Computed values

A (10-10) slab of trigonal ZrTi2N3 [P-3m1, No. 164] (10.6 Å film) was studied in DFT-PBEsol, where its work function φ equals 4.01 eV.
A neutral nitrogen-site vacancy in B1 scandium nitride (54-atom cell, Sc-rich) was studied in DFT-PBE (remark: doubtful: it includes the strain energy of another functional's geometry), where its energy of formation equals -0.65 eV.
Within DFT-PBEsol, B2 nickel monoaluminide [Pm-3m, No. 221] is found to have a lattice constant a of 2.862 Å, a crystallographic density D_x of 6.066 g/cc, an average distance from each atom to its closest neighbor of 2.479 Å and a min. internuclear distance of 2.479 Å. Measurements on NiAl (Pm-3m) find a = 2.89 Å (β, CsCl type, 298 K) and a density of 5.86 g/cm³.
A (110) slab of tetragonal ordered Hf0.5Zr0.5O2 [I41/a, No. 88] (3.6 Å film) was studied in PET-OMat-S+D3(BJ) (machine-learned potential), where its surface energy per unit area equals 1.19 J/m2.